Computed values

α-Al₂O₃, nearest-neighbor C_O–Ca_Al pair, q = 0, S = 1/2, approximately C1 symmetry
functional: hybrid DFT (HSE06)
remark: this charge is never the stable one
spin population summed over all Al atoms: 0.10 electrons
spin population summed over all C atoms: 0.64 electrons
spin population summed over all Ca atoms: 0.01 electrons
spin population summed over all O atoms: 0.25 electrons